{"formula": "As2CsGa2O7Rb", "sg": "Imm2", "xc": "r²SCAN", "b-axis hole mass m_h,b [mₑ]": 1.1, "hole effective mass along the a axis [mₑ]": 8.6}
{"formula": "BaYAuTe3", "sg": "Pnma", "xc": "r2SCAN+rVV10", "b-axis hole mass m_h,b [mₑ]": 0.18, "hole effective mass along the a axis [mₑ]": 0.72, "hole effective mass along c [mₑ]": 0.95}
{"formula": "NaRhP2O7", "sg": "P21", "xc": "r²SCAN", "m_h* normal to the bc plane [mₑ]": 3.7, "b-axis hole mass m_h,b [mₑ]": 4.8, "hole effective mass along c [mₑ]": 7.8}
{"formula": "Ac2AgO6Sb", "sg": "C2/m", "xc": "r²SCAN", "b-axis hole mass m_h,b [mₑ]": 0.79, "effective hole mass along a direction tilted 2° from the c axis [mₑ]": 1.2}
{"formula": "C20H20S2", "sg": "P-1", "xc": "r2SCAN+rVV10", "hole effective mass along the a axis [mₑ]": 1.6}
{"formula": "AlCLuO", "sg": "P63mc", "xc": "r²SCAN", "in-plane (ab) hole effective mass [mₑ]": 0.65, "hole effective mass along c [mₑ]": 3.4}
{"formula": "C7H4ONBr", "sg": "P21", "xc": "r2SCAN+rVV10", "hole effective mass m_h* at 33° to the [101] axis [mₑ]": 8.9, "hole effective mass m_h* at 11° to the [10−1] axis [mₑ]": 16}
{"formula": "lanthanum cobalt titanium oxide (La2CoTi3O10)", "sg": "I-4m2", "xc": "r2SCAN+U", "in-plane (ab) hole effective mass [mₑ]": 6.4}
{"formula": "CrCsP2S3Se4", "sg": "C2", "xc": "r2SCAN+rVV10", "hole mass 4° off the bc-plane normal [mₑ]": 2.3, "effective hole mass along a direction tilted 4° from the c axis [mₑ]": 9.1, "b-axis hole mass m_h,b [mₑ]": 23}
{"formula": "lithium orthotantalate (Li3TaO4)", "sg": "Pmn21", "xc": "r²SCAN", "hole effective mass along c [mₑ]": 4.4, "hole effective mass along the a axis [mₑ]": 7.1, "b-axis hole mass m_h,b [mₑ]": 12}
{"formula": "BaH4S3", "sg": "Pmc21", "xc": "r2SCAN+rVV10", "hole effective mass along the a axis [mₑ]": 2.9, "b-axis hole mass m_h,b [mₑ]": 6.4, "hole effective mass along c [mₑ]": 10}
{"formula": "HILi", "sg": "Immm", "xc": "r2SCAN+rVV10", "hole effective mass along c [mₑ]": 0.76, "hole effective mass along the a axis [mₑ]": 2.8, "b-axis hole mass m_h,b [mₑ]": 3.0}
{"formula": "C22H20F12HgN4P2", "sg": "P-1", "xc": "r2SCAN+rVV10", "effective hole mass m_h parallel to [01−1] [mₑ]": 0.62, "hole mass 9° off the bc-plane normal [mₑ]": 37}
{"formula": "lithium manganese oxide (Li2Mn5O10)", "sg": "P-1", "xc": "r2SCAN+U", "hole effective mass m_h* at 2° to the [110] axis [mₑ]": 2.8}
{"formula": "CeILaN2", "sg": "P21/m", "xc": "r2SCAN+rVV10", "b-axis hole mass m_h,b [mₑ]": 0.86, "hole effective mass along c [mₑ]": 2.6}
{"formula": "AlKPo2", "sg": "I4/mcm", "xc": "r2SCAN+rVV10", "in-plane (ab) hole effective mass [mₑ]": 0.49, "hole effective mass along c [mₑ]": 0.96}
{"formula": "rubidium sodium holmium fluoride (Rb2NaHoF6)", "sg": "I4/m", "xc": "r²SCAN", "in-plane (ab) hole effective mass [mₑ]": 7.7, "hole effective mass along c [mₑ]": 7.4}
{"formula": "As2Ga2K2O7", "sg": "P-3m1", "xc": "r²SCAN", "in-plane (ab) hole effective mass [mₑ]": 11, "hole effective mass along c [mₑ]": 2.0}
{"formula": "francium palladium sulfide (Fr2Pd3S4)", "sg": "Fmmm", "xc": "r2SCAN+rVV10", "b-axis hole mass m_h,b [mₑ]": 3.7, "hole effective mass along c [mₑ]": 3.9, "hole effective mass along the a axis [mₑ]": 4.0}
{"formula": "lanthanum indium sulfide (La3InS6)", "sg": "P21212", "xc": "r²SCAN", "b-axis hole mass m_h,b [mₑ]": 0.62, "hole effective mass along the a axis [mₑ]": 3.0, "hole effective mass along c [mₑ]": 3.1}
{"formula": "hafnium tetrabromide (HfBr4)", "sg": "P2/c", "xc": "r2SCAN+rVV10", "hole effective mass m_h* at 2° to the [101] axis [mₑ]": 1.2, "b-axis hole mass m_h,b [mₑ]": 1.4, "hole effective mass m_h* at 3° to the [10−1] axis [mₑ]": 21}
{"formula": "BaCuS2TeY", "sg": "Cmcm", "xc": "r2SCAN+rVV10", "hole effective mass along the a axis [mₑ]": 0.24, "hole effective mass along c [mₑ]": 0.97, "b-axis hole mass m_h,b [mₑ]": 7.5}
{"formula": "O2TbTeY", "sg": "P21/m", "xc": "r²SCAN", "b-axis hole mass m_h,b [mₑ]": 0.22, "hole effective mass at 8 degrees from the direction perpendicular to the ab plane [mₑ]": 2.1, "hole effective mass m_h* at 8° from [100] [mₑ]": 10}
{"formula": "C10H10ClNO3", "sg": "P-1", "xc": "r2SCAN+rVV10", "hole effective mass at 5° from the normal to the ac plane [mₑ]": 5.5, "hole effective mass m_h* at 10° from [100] [mₑ]": 11, "hole effective mass at 10 degrees from the direction perpendicular to the ab plane [mₑ]": 20}